When Cs4Sr4P2BiAs (I4mm) is calculated with HSE06 (remark: doubtful: it includes the strain energy of another functional's geometry), the mixing energy relative to Cs2Sr2PAs and Cs2Sr2PBi in the P4mm structure is 2.202 meV atom⁻¹.